DFT results

Compound & Space group & Case & Functional & Result \\
\hline
orthorhombic ZnGeN$_2$ & Pna2$_1$ & tungsten substituting for zinc, 1 out of 8 & mTASK & largest on-site spin moment 1.218 Bohr magnetons \\
Os1 Si1 & Pm$\bar{3}$m & - & DFT-PBEsol & average DOS within approximately ±0.4 eV of the Fermi level 0.157 states/eV per atom \\